DFT results

1T-niobium ditelluride (P-3m1, No. 164)
functional: PBE+D3(BJ)
electronic DOS in a window of about ±0.2 eV centered on the Fermi energy: 0.659 states/eV per atom
isotropically averaged Drude plasma energy: 3.915 eV
free-carrier plasma energy in the ab plane: 4.349 eV
unscreened plasma frequency along c: 2.854 eV
⟨ρλ⟩ (orientational average): 15.48 10⁻¹⁶ Ω m²
in-plane ρλ product: 12.67 10⁻¹⁶ Ω m²

3C-silicon carbide, +1% (001) biaxial strain
functional: GFN1-xTB (tight binding)
strain energy: 2.431 meV/atom
mean in-plane normal stress in the tension-positive convention: 3.415 GPa

AlGaN2 (P3m1), -1.5% uniaxial strain along [1-100]
functional: WC
directionally averaged hole effective mass (harmonic mean): 0.581 mₑ

Ge2TiV (Pmmm, No. 47)
functional: DFT (PBEsol)
remark: without LO-TO splitting
top zone-centre optical mode: 364 cm^-1

Mg3Co5O8 (Pm)
functional: DFT (PBEsol)
remark: not the ground state
maximum local spin moment: 2.586 Bohr magnetons

B4N3Sb (P-6m2, No. 187)
functional: RPBE+D3
formation energy from the elements: 1.23 eV atom⁻¹

magnesium germanium nitride (P3m1, No. 156)
functional: PET-MAD-S 1.6 (machine-learned potential)
lowest zone-center optical phonon frequency (negative if imaginary): 172.2 cm^-1

hafnium nitride (P6_3/mmc, No. 194), P63/mmc starting geometry
functional: RPBE
electronic DOS in a window of about ±0.2 eV centered on the Fermi energy: 0.261 states/eV per atom
average electron speed at the Fermi level: 5.000 10⁵ m/s